Simulation summary

Crystal & Case & Theory & Remark & Result \\
\hline
Mo growth on Mo(110) by thermal ALD, half-cycle A: Mo(PF3)6, half-cycle B: CH3CH2OH & doses: 10 Pa for 2 s then 100 Pa for 10 s, with 5 s purges & a mean-field microkinetic model on r²SCAN+rVV10//rev-vdW-DF2 (worse than guessing on published processes) & this model missed its lab check; no growth of Mo, with solid C favoured; that may be false, as this functional puts deposition too far uphill & net Mo deposition per ALD cycle at 100 °C 0.00 atoms/nm²; net Mo deposition per ALD cycle at 200 °C 0.00 atoms/nm²; net Mo deposition per ALD cycle at 300 °C 0.00 atoms/nm²; net Mo deposition per ALD cycle at 400 °C 0.00 atoms/nm² \\
thermal ALD process for MoSi2 with MoBr4 as the first precursor and SiH4 as the second reactant on Si-terminated tetragonal MoSi2(112) & doses: 10 Pa for 2 s then 100 Pa for 10 s, with 5 s purges & a mean-field microkinetic model on r²SCAN+rVV10//rev-vdW-DF2 (worse than guessing on published processes) & this model missed its lab check; growth from the precursor alone may be false; some by-products' volatility is assumed; saturation is unsure, as dense layers rebuild the surface; no growth of MoSi2; that may be false, as this functional puts deposition too far uphill & net Mo deposition per ALD cycle at 200 °C 0.00 atoms/nm²; net Si deposition per ALD cycle at 200 °C 0.00 atoms/nm² \\